- cubic MnCoTe (F-43m, cubic): DFT (PBEsol) volume 16.0 Å³ per atom
- monoclinic CuGaSTe (Pm, monoclinic): DFT (PBE) formation energy -0.18 eV per atom
- tetragonal ordered Mg0.6Zn0.4S (I4/mmm, tetragonal), at 20 GPa: vdW-DF-cx electron effective mass 0.33 electron masses
- cubic nickel disilicide (Fm-3m, cubic): CHGNet 0.3.0 (machine-learned potential) (remark: without LO-TO splitting) highest zone-center phonon 56 cm⁻¹
- antimony tritelluride, nanosheet: GLLB-SC calculated band gap 1.25 eV
- cubic W4GaS8 (F-43m, cubic): vdW-DF2 (remark: doubtful: the average over energy may be far from the value at the Fermi level itself, and can even change the other way) density of states within about 0.4 eV of the Fermi level 0.378 states/eV per atom
- LaScFe2O6 (R32): DFT (PBE) magnetic moment 0.60 μB per atom
- tetragonal phosphorus(V) fluoride (I4/m, tetragonal): PBE+D3(BJ) density 2.656 g/cm³, mean distance to the nearest neighbour 1.619 Å, lattice constant a 6.577 Å, lattice constant c 3.642 Å, mean distance from the P site to its 6 nearest neighbours 1.659 Å
- H2ZnSO5 (P-1), -1.2% biaxial strain in the (100) plane: r2SCAN meta-GGA calculated band gap 5.28 eV
- tetragonal HfSnS4 (I-4, tetragonal): LAK (remark: doubtful: it includes the strain energy of another functional's geometry) formation energy -1.00 eV per atom
- Sc3InAl2N6 (Cm), +1.5% biaxial strain in the (001) plane, other dimensions held: DFT (PBE) calculated smallest direct gap 1.232 eV
- SnO2 (I-42d): DFT (PBEsol) (remark: without LO-TO splitting) highest zone-center phonon 787 cm⁻¹; vs measured: SnO2 (rutile, P42/mnm): highest zone-centre phonon = 776 cm⁻¹ (single crystal, B2g, Raman)